Cu2GeS3 (Imm2), (010) surface, 11.0 Å film / DFT (PBEsol) / surface energy γ: 0.39 J/m2